{"compound": "Cu4Zr2Te5S", "space_group": "Cm", "system": "+4.5% biaxial strain in the (001) plane", "method": "GW (G₀W₀@r²SCAN)", "theoretical lowest direct bandgap [eV]": 0.929}
{"compound": "NiPtAl12", "space_group": "P-1", "method": "SG4", "electronic density of states near the Fermi level (within about 0.4 eV) [states/eV per atom]": 0.362}
{"compound": "Ag3BiSe4", "space_group": "I-42m", "method": "SCAN+rVV10", "theoretical energy gap [eV]": 0.00}
{"compound": "BaTaP2", "space_group": "R-3m", "method": "r²SCAN", "bulk modulus B [GPa]": 90}